First-principles data

compound  space group  theory  formation energy [eV/atom]  expt.
vanadyl phosphate  C2/m  r²SCAN+rVV10  -2.43  VO(PO4) (phase not stated): formation enthalpy -1658.5 kJ/mol (298 K)